Within r2SCAN, cubic Cu$_7$Al (#225) is found to have a vibrational Helmholtz energy A$_{vib}$ at 50 K of 33 meV per atom, a vibrational Helmholtz energy A$_{vib}$ at 100 K of 30 meV per atom, a vibrational Helmholtz energy A$_{vib}$ at 200 K of 13 meV per atom, a vibrational Helmholtz energy A$_{vib}$ at 298 K of -14 meV per atom, a vibrational Helmholtz energy A$_{vib}$ at 600 K of -141 meV per atom and a vibrational Helmholtz energy A$_{vib}$ at 1000 K of -368 meV per atom.
Within r2SCAN, monoclinic Y$_7$ScO$_{12}$ (#15) is found to have a max. phonon frequency of 630 cm⁻¹, a zone-center wavenumber ν$_{LO}$ of the highest longitudinal mode of 630 cm⁻¹, a phonon band centre of 326 cm⁻¹, a Θ$_D$ from the first moment of the phonon DOS of 625 K, a maximum phonon gap of 27 cm⁻¹ and a zero-point energy of 60.6 meV per atom.